DFT results

[DD-PBE0 on HSE06 geometries] diamond cubic elemental silicon, Bi_Si–Zn_Si pair, charge 0, spin 1/2, about Cs symmetry, nucleus: Si with 4 Si at 2.35 to 2.36 Å, 6.05 Å from the atom with the most spin, mean of 2 alike (remark: probably depends on the cell's size): net spin on the atom (in its Voronoi cell) = 0.024 electrons